Calculated properties

Formula & Symmetry & Case & Theory & Result \\
\hline
Sc₂GeTe & R3m, #160 & - & HISS & volume 23.6 Å³ per atom \\
Mg₂SeS & P3m1, #156 & 2/2 superlattice & DFT-PBEsol & volume 24.3 Å³ per atom \\
TaRu₅Al₄ & P4/mmm, #123 & - & DFT-HSE06 & theoretical band gap 0.00 eV \\
K₂PdH₆ & Fm3̄m, #225 & lattice fixed to that of Rb₂PdH₆ & r²SCAN+D3(BJ)-ATM & lowest optical phonon at the zone centre (negative if imaginary) 94.84 cm⁻¹; mean electronic relative permittivity 2.596; long-wavelength refractive index (mean over directions) 1.611; birefringence (extraordinary less ordinary index) 0.000 \\
HgIn₂Te₃Se & Cm, #8 & - & DFT-r2SCAN & formation energy -0.44 eV per atom \\
ScAlBi₂O₆ & Cm, #8 & - & DFT-r2SCAN & static dielectric constant 23.0 \\
Cu₂CdPbS₂Se₂ & Fmm2, #42 & - & rMGGAC & density of states within about 0.2 eV of the Fermi level 0.176 states/eV per atom \\
Cs3Au2I & Immm & -1% uniaxial strain along [001] & MN12-SX & theoretical smallest direct gap 2.872 eV \\